formula  symmetry  case  theory  remark  result
W₃As₄  #139  -  HSE  -  density of states within about 0.2 eV of the Fermi level 0.519 states/eV per atom
AlCoCr₆  #123  -  GGA-PBEsol  doubtful  density of states within about 0.2 eV of the Fermi level 0.873 states/eV per atom; spin polarisation near the Fermi level 14.44 %; largest spin moment on one atom 1.108 μB; magnetocrystalline anisotropy (positive for an easy axis) 0.007 meV/atom; magnetocrystalline anisotropy per volume (positive for an easy axis) 0.096 MJ/m³; orbital moment of the most magnetic element 0.001 μB
Nb₂PbS₆  #162  keeping the PbRu₂S₆ lattice  r2SCAN-L  -  density of states within about 0.2 eV of the Fermi level 0.548 states/eV per atom
ZnMg₅  #38  -  HISS  -  density of states within about 0.2 eV of the Fermi level 0.307 states/eV per atom
TiCoPtAl  Pmma  -  HSE  -  density of states within about 0.2 eV of the Fermi level 0.293 states/eV per atom
IrCr₅  #123  -  SCAN+rVV10  doubtful  density of states within about 0.2 eV of the Fermi level 0.678 states/eV per atom; spin polarisation near the Fermi level 74.65 %; largest spin moment on one atom 2.466 μB
ZrNiAs  Cmcm  -  TASK  -  density of states within about 0.2 eV of the Fermi level 0.664 states/eV per atom
Au₆PtAg  #139  biaxially strained by +2.25% in the (110) plane  LDA  doubtful  density of states within about 0.2 eV of the Fermi level 0.318 states/eV per atom
GaAlPt₂Rh  #65  -  SG4  -  density of states within about 0.2 eV of the Fermi level 0.244 states/eV per atom
Ta₃TeSeS₄  -  sheet  GGA-PBEsol  doubtful  density of states within about 0.2 eV of the Fermi level 0.545 states/eV per atom
TaAl₂C₂  #71  -  WC  -  density of states within about 0.2 eV of the Fermi level 0.426 states/eV per atom
Cr₂Ti  #227  uniaxial [111] strain of -2.4%  MGGAC  doubtful: the k-mesh, or the interpolation on it, may be too coarse  density of states within about 0.2 eV of the Fermi level 0.475 states/eV per atom